crystal, case, method, remark, result
elementary step cyclo[C(CH₂CH₃)(O)CHCHCHCH]* → cyclo[C(CH₂CH₃)(O)CHCCHCH]* + H* on the Ir(211) surface, -, harmonic transition-state theory on RPBE//rev-vdW-DF2, -, "log10 of the forward rate constant in s⁻¹ (200 °C) 3.3; log10 of the forward rate constant in s⁻¹ (300 °C) 5.0; log10 of the forward rate constant in s⁻¹ (400 °C) 6.2; log10 of the backward rate constant in s⁻¹ (300 °C, per site at unit coverages) 8.0"
elementary step CHCHCCHO* + O* → CHCHCCO* + OH* on Ru(101̄5), -, harmonic transition-state theory on RPBE//rev-vdW-DF2, -, "log10 of the forward rate constant in s⁻¹ (200 °C, per site at unit coverages) -5.5; log10 of the forward rate constant in s⁻¹ (300 °C, per site at unit coverages) -2.2; log10 of the forward rate constant in s⁻¹ (400 °C, per site at unit coverages) 0.1; log10 of the backward rate constant in s⁻¹ (300 °C, per site at unit coverages) -0.9"
the reaction C2H5* → CH3* + CH2* on Si-terminated C49-TiSi2(021) (axes a < c < b), -, harmonic transition-state theory on rev-vdW-DF2, this method missed its lab check on barriers, "log10 of the forward rate constant in s⁻¹ (200 °C) -7.5; log10 of the forward rate constant in s⁻¹ (300 °C) -3.8; log10 of the forward rate constant in s⁻¹ (400 °C) -1.2; log10 of the backward rate constant in s⁻¹ (300 °C, per site at unit coverages) -5.0"
reaction Mo((CH3)3CN)2Cl2* + Si* → Mo((CH3)3CN)2Cl* + SiCl* on Mo(110), -, harmonic transition-state theory on RPBE//rev-vdW-DF2, -, "log10 of the forward rate constant in s⁻¹ (200 °C, per site at unit coverages) -2.3; log10 of the forward rate constant in s⁻¹ (300 °C, per site at unit coverages) 0.2; log10 of the forward rate constant in s⁻¹ (400 °C, per site at unit coverages) 2.0; log10 of the backward rate constant in s⁻¹ (300 °C, per site at unit coverages) 2.7"
decomposition AlCl₂F* → AlClF* + Cl* over Al-terminated γ-TiAl(110), -, harmonic transition-state theory on RPBE//rev-vdW-DF2, -, "log10 of the forward rate constant in s⁻¹ (200 °C) 9.5; log10 of the forward rate constant in s⁻¹ (300 °C) 10.1; log10 of the forward rate constant in s⁻¹ (400 °C) 10.5; log10 of the backward rate constant in s⁻¹ (300 °C, per site at unit coverages) 11.4; log10 of the reaction probability per collision from the gas (300 °C) 0.0"
reaction C2* → 2 C* on Ni/Si-terminated NiSi(010) (axes b < a < c), -, harmonic transition-state theory on rev-vdW-DF2, this method missed its lab check on barriers; the surface itself rearranges, "log10 of the forward rate constant in s⁻¹ (200 °C) -1.0; log10 of the forward rate constant in s⁻¹ (300 °C) 1.4; log10 of the forward rate constant in s⁻¹ (400 °C) 3.1; log10 of the backward rate constant in s⁻¹ (300 °C, per site at unit coverages) 1.1"
CNCO* fragmentation step giving CN* + CO* on an Co(0001) slab, -, harmonic transition-state theory on RPBE//rev-vdW-DF2, -, "log10 of the forward rate constant in s⁻¹ (200 °C) 4.1; log10 of the forward rate constant in s⁻¹ (300 °C) 5.6; log10 of the forward rate constant in s⁻¹ (400 °C) 6.6; log10 of the backward rate constant in s⁻¹ (300 °C, per site at unit coverages) -0.7"
the reaction Al(C2H5)3* + TaCl5* → Al(C2H5)3Cl* + TaCl4* on Al-terminated Al3Ta(110), -, harmonic transition-state theory on r2SCAN+rVV10//rev-vdW-DF2, "the same calculation in rev-vdW-DF2 missed its lab check on barriers; the program warned about an electronic state; close to its periodic image, so may depend on the cell's size; a lower path, on which other bonds change too, may exist; a much lower path may exist; no saddle was found on the path; further bonds break past the saddle", "log10 of the forward rate constant in s⁻¹ (200 °C, per site at unit coverages) -6.9; log10 of the forward rate constant in s⁻¹ (300 °C, per site at unit coverages) -3.4; log10 of the forward rate constant in s⁻¹ (400 °C, per site at unit coverages) -0.8; log10 of the backward rate constant in s⁻¹ (300 °C, per site at unit coverages) -8.8"
HCO(a) → CO(a) + H(a) on the Al-terminated (110) face of Al₃Ti, -, harmonic transition-state theory on RPBE//rev-vdW-DF2, -, "log10 of the forward rate constant in s⁻¹ (200 °C) 10.6; log10 of the forward rate constant in s⁻¹ (300 °C) 11.2; log10 of the forward rate constant in s⁻¹ (400 °C) 11.7; log10 of the backward rate constant in s⁻¹ (300 °C, per site at unit coverages) 8.3"
the reaction Al(C2H5)3Cl* → Al(C2H5)3* + Cl* on Al/Ir-terminated IrAl(110), -, harmonic transition-state theory on r2SCAN+rVV10//rev-vdW-DF2, the same calculation in rev-vdW-DF2 missed its lab check on barriers; a bond is so stretched that an adsorbate may be little more than its pieces, "log10 of the forward rate constant in s⁻¹ (200 °C) 10.4; log10 of the forward rate constant in s⁻¹ (300 °C) 10.8; log10 of the forward rate constant in s⁻¹ (400 °C) 11.0; log10 of the backward rate constant in s⁻¹ (300 °C, per site at unit coverages) 7.8"
elementary step RhHCl₂* + H* → RhCl₂* + H₂* on Rh(111), -, harmonic transition-state theory on optB88-vdW//rev-vdW-DF2, "the same calculation in rev-vdW-DF2 missed its lab check on barriers; only an estimate, as no saddle converged", "log10 of the forward rate constant in s⁻¹ (200 °C, per site at unit coverages) 8.2; log10 of the forward rate constant in s⁻¹ (300 °C, per site at unit coverages) 9.1; log10 of the forward rate constant in s⁻¹ (400 °C, per site at unit coverages) 9.7; log10 of the backward rate constant in s⁻¹ (300 °C, per site at unit coverages) 12.3"
reaction Al(acac)Cl* → Al(acac)* + Cl* on Al-terminated RuAl(100), acac: acetylacetonate, harmonic transition-state theory on optB88-vdW//rev-vdW-DF2, the same calculation in rev-vdW-DF2 missed its lab check on barriers; the saddle has no imaginary mode on a rigid slab, "log10 of the forward rate constant in s⁻¹ (200 °C) 5.5; log10 of the forward rate constant in s⁻¹ (300 °C) 6.8; log10 of the forward rate constant in s⁻¹ (400 °C) 7.7; log10 of the backward rate constant in s⁻¹ (300 °C, per site at unit coverages) 10.2"